DFT results

Task: estimate the B2GP-PLYP-D3(BJ)//ωB97X-D3(BJ) result for gaseous W(OMe)2 (name: dimethoxotungsten) (remark: not checked against measurements; a ground state's spin is unsure; the ion is at best metastable).
Answer: adiabatic electron affinity -0.11 eV

Q: What does ωB97M-V//ωB97X-D3(BJ) give for gaseous SnMe2(OAc) (name: (acetato)dimethyltin) (remark: not checked against measurements)?
A: The adiabatic EA with rearrangement of the anion is 2.19 eV.